Computed values

Compound; Space group; System; Theory; Calculated largest E_g near the Fermi energy [eV]; Calculated HOMO-LUMO gap [eV]
Cd4SeTe3; P3m1; neutral Se vacancy, supercell of 32 atoms; PBE0@PBE; 1.830; 1.830
In6NP5; P2; neutral In vacancy (next to 1 N), supercell of 24 atoms; B3LYP; 0.407; 0.000
Ge3Si3N8; P31c; -; revPBE; 3.469; 3.469
Sn4Se5S3; Cm; -; HSE06@PBE; 1.085; 1.085